Computed values

Rh2LaP2(102) slab in P4/nmm; r²SCAN; work function: 3.8 eV